Simulation summary

HSE06 gives MgAg$_{7}$ in Fmmm a calculated band gap of 0.00 eV.
r2SCAN+D3(BJ) gives C12F8N4S2 in C2/m (at 1.5 GPa) a volume of 11.6 Å³/atom.
HSE06 predicts that Ta3Sn in Pm-3n has a density of states within about 0.2 eV of the Fermi level of 0.706 states/eV per atom.
HSE06 gives HgCd$_{3}$SeS$_{3}$ in Ima2 an energy of formation of -0.61 eV/atom.
rev-vdW-DF2 gives Zn$_{2}$Pb$_{3}$S$_{5}$ in R3m a volume of 24.5 Å³/atom.
r²SCAN predicts that Rb$_{2}$GeClBr$_{5}$ in I4mm (under biaxial strain of +1.6% in the (001) plane) has a mean electron mass of 0.41 m_e.
PBEsol gives CsNaZn2P2 in P4mm an energy of formation of -0.39 eV/atom.
r²SCAN predicts that ordered Cd$_{0.4}$Mg$_{0.6}$Se in I$\bar{4}$m2 has a volume of 27.3 Å³/atom.
rev-vdW-DF2 predicts that VS$_{2}$ in P6$_{3}$mc has a calculated band gap of 0.00 eV.
MACE-MPA-0 (machine-learned potential) gives Cu2C2N2TeSe in P3m1 an energy of formation of 0.22 eV/atom.
LDA predicts that MoW$_{2}$S$_{5}$Te in P3m1 has a mean electron mass of 0.41 m_e.
DD-PBE0 predicts that ordered Sn$_{0.5}$Ge$_{2.5}$N$_{4}$ in F$\bar{4}$3m (in the unit cell of SnSi$_{5}$N$_{8}$) has a calculated band gap of 4.24 eV.
rev-vdW-DF2 gives ordered As$_{2}$S$_{1.5}$Te$_{1.5}$ in Cm a hole mass (harmonic mean over directions) of 0.296 m_e.
r²SCAN gives AlIn$_{2}$TiO$_{6}$ in R3 (under biaxial strain of -1% in the (0001) plane) a volume of 10.8 Å³/atom.
PBEsol gives LiIrGe2O6 in R3 a shear modulus (Hill average) of 79.89 GPa, a Young's modulus (Hill average) of 205.8 GPa, an elastic constant C11 of 306.8 GPa, an elastic constant C12 of 118.1 GPa, an elastic constant C13 of 101.1 GPa and an elastic constant C33 of 222.1 GPa.
MACE-MPA-0 (machine-learned potential) predicts that CoFe$_{3}$Si$_{4}$ in R3 ((0001) in-plane biaxial strain of +3.6%, no out-of-plane cell relaxation) has an energy relative to the unstrained cell of 36.08 meV/atom and a mean in-plane stress, positive in tension of 13.43 GPa.